Calculated properties

Al(CH3)2Cl* on Al-terminated Ni2Al3(10-11) was studied in rev-vdW-DF2, where its adsorption-induced change in zero-point energy equals 0 eV, its Bader net charge Q_ads equals -1.25 e, its work function change upon adsorption at one adsorbate per 1.21 nm² equals 0.07 eV and its ω_max of the adsorbate (harmonic) equals 3006 cm-1.

Within rev-vdW-DF2, CH3C(CH2)OH adsorbed on Al/Cu-terminated η2-CuAl(001) (axes b < c < a) is found to have an adsorption-induced change in zero-point energy of -0.02 eV, a Bader net charge Q_ads of -1.51 e, a work function change upon adsorption at one adsorbate per 1.23 nm² of -0.30 eV and an ω_max of the adsorbate (harmonic) of 3516 cm-1.

SiH2I2 on Si/Ti-terminated Ti5Si3(0001) was studied in rev-vdW-DF2 (remark: the program warned about an electronic state; an adsorbate has partly split; some starts fell apart, so it may be short-lived), where its adsorption-induced change in zero-point energy equals 0 eV, its Bader net charge Q_ads equals -1.19 e, its work function change upon adsorption at one adsorbate per 1.44 nm² equals 0.31 eV and its ω_max of the adsorbate (harmonic) equals 2179 cm-1.